{"compound": "RbBi4Se7", "space_group": "C2/m, no. 12", "system": "neutral Se vacancy", "method": "r2SCAN", "net moment change per monovacancy (ΔM_vac) [Bohr magnetons]": 0.00}
{"compound": "CsMoN2", "space_group": "Pbcm", "system": "neutral N vacancy", "method": "r2SCAN", "net moment change per monovacancy (ΔM_vac) [Bohr magnetons]": 0.00}
{"compound": "Y3Ag4Al4", "space_group": "Immm, no. 71", "system": "neutral Y vacancy", "method": "r2SCAN", "net moment change per monovacancy (ΔM_vac) [Bohr magnetons]": 0.00}
{"compound": "kanonaite (MnAlSiO5)", "system": "neutral O vacancy", "method": "r2SCAN+U", "net moment change per monovacancy (ΔM_vac) [Bohr magnetons]": 0.00}